DFT results

r²SCAN+rVV10 gives the (10-13) surface plane of NaTl (space group No. 194) a workfunction of 3.04 eV.
r2SCAN gives LaPd3Pt2 (space group No. 65) a net spin moment of 0.00 μ_B/atom.
r2SCAN predicts that Pr3ScCo8Sb8 (space group No. 123) has a volume of 19.8 A^3/atom.
r²SCAN+rVV10 predicts that Hf3ZnO (space group No. 63) has a formation enthalpy of -1.26 eV atom⁻¹.